Calculations on Mo(C$_{6}$H$_{6}$)$_{2}$(g) + 6 CH$_{3}$CH(CH$_{3}$)OH(g) → Mo(s) + 6 CH$_{3}$C(CH$_{3}$)O(g) + 6 C$_{2}$H$_{4}$(g) with ωB97M(2) with measured sublimation enthalpies (remark: the same calculation in ωB97M-V missed its lab check) yield a ΔH$_{r}$ at 298 K of 3.96 eV.
With CCSD(T) with measured sublimation enthalpies, we obtain for the reaction Ru(CH2CHCHCH2)(CO)3(g) + 4 (CH3)2NNH2(g) → Ru(s) + 4 CH3NCH2(g) + 4 HCN(g) + 3 CO(g) + 7 H2(g) a ΔH$_{r}$ at 298 K of 5.96 eV.
With CCSD(T) with measured sublimation enthalpies and rev-vdW-DF2's formation energy of the solid, we obtain for the reaction TiBr4(g) + 1/2 Si2Cl6(g) + 7/2 H2(g) → TiSi(s) + 4 HBr(g) + 3 HCl(g) a ΔH$_{r}$ at 298 K of 4.83 eV.
Calculations on the reaction Ir(EtCp)(cod)(g) + 15/2 N2H4(g) → Ir(s) + 15 HCN(g) + 18 H2(g) (cod: 1,5-cyclooctadiene) with ωB97M(2) with measured sublimation enthalpies (remark: the same calculation in ωB97M-V missed its lab check) yield a ΔH$_{r}$ at 298 K of 12.94 eV.